First-principles data

According to one-shot HSE06 on r2SCAN+rVV10 orbitals and geometries, a free-standing (111) film of 5 cation layers cut from polar orthorhombic (Pca21) ZrO2 (polar axis c, with 1 × (3 O replaced by 2 N) on each face per 46 Å² cell) (remark: not checked against measurements; it may have no barrier to the lower form; only metastable; the k-mesh can miss a band edge) has an electron affinity of the P+ face measured from the bulk E$_{C}$ of 2.34 eV and an electron affinity from the bulk CBM at the negative polar surface of 2.17 eV. At the r2SCAN+rVV10 level, a freestanding (101)-oriented Hf$_{0.5}$Zr$_{0.5}$O$_{2}$ thin film 6 cation layers thick, cut from the ferroelectric orthorhombic Pca2_1 phase (polar axis along c, alternating Hf and Zr planes, clean surfaces) (remark: not checked against measurements; the k-mesh can miss a band edge) shows an electron affinity of the P+ face measured from the bulk E$_{C}$ of 2.05 eV and an electron affinity from the bulk CBM at the negative polar surface of 2.96 eV. At the HSE06 on r2SCAN+rVV10 geometries level, a free-standing (101) film of 8 cation layers cut from polar orthorhombic (Pca21) HfO2 (polar axis c, at -3% biaxial strain, with 1 × (OH⁻ added on the positive face and H⁺ added on the negative face) per 34 Å² cell) (remark: not checked against measurements; sensitive to the arrangement of H; the k-mesh can miss a band edge) shows an electron affinity of the P+ face measured from the bulk E$_{C}$ of 1.08 eV and an electron affinity from the bulk CBM at the negative polar surface of 0.93 eV. At the one-shot HSE06 on r2SCAN+rVV10 orbitals and geometries level, a substrate-free alpha-Al$_{2}$O$_{3}$ film (R-3c corundum) with (01-12) orientation and 3 layers of cations (indexed with a = 4.8 Å, b = 4.8 Å, c = 13.0 Å, no adsorbates) (remark: not checked against measurements; the k-mesh can miss a band edge) shows an electron affinity χ referenced to the bulk CBM on the side with the higher vacuum level of 1.64 eV and an electron affinity χ of the lower-E$_{vac}$ face, referenced to the bulk conduction band minimum of -0.23 eV. According to one-shot HSE06 on r2SCAN+rVV10 orbitals and geometries, a free-standing (110)-oriented anatase TiO$_{2}$ film (I41/amd, 18 cation layers thick) (before adsorption) (remark: not checked against measurements; one-shot gaps come out too wide in this compound; the k-mesh can miss a band edge) has an EA (average of both surfaces) of 3.83 eV and a calculated band gap (counting any surface states) of 4.13 eV.